DFT results

Formula  Symmetry  System  Method  Remark  Net spin on the atom (in its Voronoi cell) [electrons]
diamond cubic Si  Fd-3m, no. 227  defect pair of Zn on a lattice site and Zn on a lattice site (Zn<sub>Si</sub>–Zn<sub>Si</sub>), charge -1, spin 1/2, about C2h symmetry, nucleus: Si with 4 Si at 2.36 Å, 3.84 Å from the atom with the most spin, mean of 4 alike  PBEsol on HSE06 geometries  probably depends on the cell's size  0.010